| formula | symmetry | system | theory | remark | highest zone-center phonon frequency [cm⁻¹] |
|---|---|---|---|---|---|
| orthorhombic Ge₈SiC | Imm2 | (001) plane strained biaxially by -3.6% | PET-OMAD-S (machine-learned potential) | without LO-TO splitting | 536 |
| Ti₂ZnN MAX phase | - | (0001) plane strained biaxially by -1% | HSE | without LO-TO splitting | 644 |
| TiSeTe | P-3m1 | - | r2SCAN+rVV10 | without LO-TO splitting | 307 |
| Sc3AlN4 | I4/mmm | at 5 GPa | r²SCAN | without LO-TO splitting | 629 |